Simulation summary

Formula; Symmetry; Theory; Net moment [μB per atom]
AgIn5S8; F-43m; r²SCAN; 0.0